Computed values

With GGA-PBEsol, we obtain for AlC2InNb4 in P-6m2 a lowest q = 0 optical phonon frequency ν_opt (minus sign if imaginary) of 76.44 cm^-1, a phonon resistivity ρph perpendicular to c at room temperature of 15.30 μΩ-cm, a c-axis resistivity due to electron-phonon scattering at room temperature of 59.79 μΩ-cm, a λ of 0.329 and an electron mean free path (EMFP) at room temperature of 7.548 nm.